DFT results

An O atom (bonded to 3 Ga; 2.63 Å from the defect) at interstitial H (charge -1; as a hydroxyl; nearest metals Ga at 2.4 Å, Zn at 2.5 Å, Zn at 2.5 Å, Ga at 2.8 Å and In at 3.0 Å) in amorphous In-Ga-Zn oxide (In:Ga:Zn = 1:4:1) was studied in LAK on r2SCAN geometries (remark: such values missed their lab check; a learned potential made the glass; it may ionize in a larger cell; metals trap two of the electrons, and in HSE06 such forms are almost never as stable as charge +1), where its ¹⁷O quadrupolar coupling constant C_Q equals 4.43 MHz.

gaseous BMe2(OiPr) (name: isopropoxydimethylborane) was studied in binary-encounter-Bethe (BEB) theory on Hartree-Fock orbitals with an ωB97M-V threshold (remark: not checked against measurements), where its total electron impact ionisation cross-section at 12 eV equals 0.204 Å², its total electron impact ionisation cross-section at 15 eV equals 1.14 Å², its total electron impact ionisation cross-section at 20 eV equals 4.77 Å², its total electron impact ionisation cross-section at 30 eV equals 10.4 Å², its total electron impact ionisation cross-section at 50 eV equals 15.4 Å² and its total electron impact ionisation cross-section at 70 eV equals 16.6 Å².

the reaction SiH2Br* → SiH2* + Br* on Si/Ti-terminated C54-TiSi2(131) (axes a < b < c) was studied in harmonic transition-state theory on rev-vdW-DF2 (remark: this method missed its lab check on barriers), where its 200 °C forward rate constant, log10(k/s⁻¹) equals 12.5, its 300 °C forward rate constant, log10(k/s⁻¹) equals 12.5, its 400 °C forward rate constant, log10(k/s⁻¹) equals 12.5 and its log10 of the reverse reaction rate per site in s⁻¹ at unit coverages and 300 °C equals 4.9.

Within DFT (r2SCAN), an O atom (bonded to 3 Ga; 3.45 Å from the defect) at an O vacancy (charge +2; the missing O was bonded to 2 Ga and 1 Zn; nearest metals Zn at 2.1 Å, Ga at 2.7 Å, Ga at 2.9 Å, Ga at 3.3 Å and Ga at 3.3 Å) in amorphous In-Ga-Zn oxide (In:Ga:Zn = 1:2:1) (remark: such values missed their lab check; a learned potential made the glass; includes a lasting rearrangement of the glass) is found to have a ¹⁷O quadrupolar coupling constant C_Q of 5.60 MHz and an EFG asymmetry parameter η of 0.57.

Within r2SCAN-D4//PBE0-D3(BJ), the gas-phase reaction Sr(OtBu)2 → Sr(OtBu) + OtBu (remark: not checked against measurements) is found to have a bond dissociation enthalpy at 298 K of 367.4 kJ mol⁻¹.

Interstitial F next to interstitial F in InGaZnO4 [P2/m] (Ga and Zn ordered in rows, charge -2, on the O site with 2 Ga at 1.90 Å and 2 Zn at 1.99 to 2.34 Å, atom: F with 1 Ga at 1.87 Å, 2 Zn at 1.99 to 2.18 Å and 2 O at 2.37 to 2.42 Å, part of the defect) was studied in PBEsol ΔSCF on r2SCAN geometries (remark: such values missed their lab check, which had only other elements), where its ΔEB(F 1s) relative to F_O (q = +1) equals -1.90 eV.

Within PBE0-D3(BJ)//ωB97X-D3(BJ), the gas-phase dissociative ionization e⁻ + SiPhCl2 → SiPhCl⁺ + Cl + 2 e⁻ (remark: not checked against measurements) is found to have a thermodynamic threshold (T = 0 K) of 11.43 eV.

the gas-phase reaction CrO2H2 → CrO2H + H was studied in a collision-limit estimate on ωB97M(2)//PBE0-D3(BJ) (remark: not checked against measurements), where its log10 of an upper bound on the high-pressure rate constant in s⁻¹ at 200 °C equals -11.0, its log10 of an upper bound on the high-pressure rate constant in s⁻¹ at 300 °C equals -6.1 and its log10 of an upper bound on the high-pressure rate constant in s⁻¹ at 400 °C equals -2.6.

the dissociation of adsorbed NH2NH to adsorbed NH2 and NH on N-terminated ε-TaN(10-11) was studied in RPBE//rev-vdW-DF2, where its activation energy from the adsorbed reactant equals 0.20 eV.

Within ωB97M-V//ωB97X-D3(BJ), loss of neutral OH from AsH2(OH)⁻ to form AsH2⁻ in the gas phase (remark: not checked against measurements; more diffuse functions might bind the anion more; the ion is at best metastable) is found to have a ΔE_diss(0 K) of 1.61 eV.

Within DFT (LDA), an α-In2Se3-type monolayer of In2S3 at the transition state of uniform reversal with its dipole like the polar form's (the polar form is taken with its fourfold metal below and sixfold above, in an applied vertical field D/ε0, positive upward, atoms held fixed) (remark: not checked against measurements) is found to have an energy difference from the polar phase in an applied field of 2 V/nm of -11.33 meV per 5-atom cell.

one W atom on free-standing nanoporous graphene with a H-terminated one-ring pore (6 C atoms removed, 6 rim atoms each bonded to one H) (where it lands, in a periodic sheet of 72 atoms) was studied in r2SCAN+rVV10, where its work function on the adatom side of the sheet equals 4.18 eV.